First-principles data

r2SCAN meta-GGA run on LaAl2Ge2 in P-3m1, No. 164, (01-11) surface, slab: large finished: H adsorption energy (r2SCAN) = -0.54 eV
HSE06 hybrid DFT run on MgCN2 in R-3m finished: total magnetic moment per atom = 0.00 μB/atom
HSE06 hybrid DFT run on Li4Zn2GaSbS8 in P1, No. 1 finished: calculated bandgap = 2.54 eV
r2SCAN meta-GGA run on KBaScPoO6 in P4/nmm, No. 129 finished: shear modulus G = 84 GPa, modulus of elasticity in tension = 207 GPa
HSE06 hybrid DFT run on ThP2O7 in Cmcm finished: calculated minimum direct band gap = 7.27 eV, calculated Eg (with SOC) = 7.27 eV
r2SCAN meta-GGA run on MgInAsTe in R3m, No. 160 finished: shear modulus G = 20 GPa, modulus of elasticity in tension = 52 GPa
r2SCAN meta-GGA run on TmV17B36 in P6/mmm, No. 191 finished: V/N = 8.0 Å3/atom
r2SCAN meta-GGA run on Mn5GaB2 in I4/mcm, No. 140, (001) surface finished: E_surf = 1.65 J/m2
r2SCAN+rVV10 run on Ac2GaN3 in P21/c finished: formation energy = -1.20 eV per atom
r2SCAN meta-GGA run on Gd2Ti2O7 in Fd-3m finished: shear modulus G = 107 GPa, modulus of elasticity in tension = 273 GPa
r2SCAN+rVV10 run on Rb2Na in P63/mmc, No. 194, (21-30) surface finished: E_surf = 0.10 J/m2
r2SCAN meta-GGA run on Sc3GaO6 in Ia-3, No. 206 finished: total magnetic moment per atom = 0.00 μB/atom